Simulation summary

O$_{8}$SiSnZn$_{4}$ (I$\bar{4}$), neutral $\mathrm{v_{O}}$ defect (next to 1 Si), 28-atom cell, from the pure elements
functional: MACE-MPA-0 (machine-learned potential)
E$_{form}$: 5.3 eV